r²SCAN gives La2Rh3Ge [R-3m] an average volume per atom of 19 Å^3/atom.
r²SCAN gives In$_{3}$AlAs$_{2}$Sb$_{2}$ [Cmm2, #35] an average volume per atom of 30 Å^3/atom.